First-principles data

CH3OH adsorbed on the Ru(0001) surface with 2.5 preadsorbed acetylacetonate ligands per nm², 1.59 nm² cell, acac: acetylacetonate by optB88-vdW//rev-vdW-DF2 (remark: the same calculation in rev-vdW-DF2 missed its lab check on clean surfaces; the clean surface's cell may differ in width) => weakening of adsorption relative to the clean surface (positive if weaker) -0.11 eV
CH3 adsorbed on the Rh(211) surface with 1.7 preadsorbed Cp ligands per nm², simulation cell of 1.78 nm² in the surface plane by RPBE//rev-vdW-DF2 (remark: the same calculation in rev-vdW-DF2 missed its lab check on clean surfaces; the search may have missed a lower arrangement of the layer; the clean surface's cell may differ in width) => weakening of adsorption relative to the clean surface (positive if weaker) 0.07 eV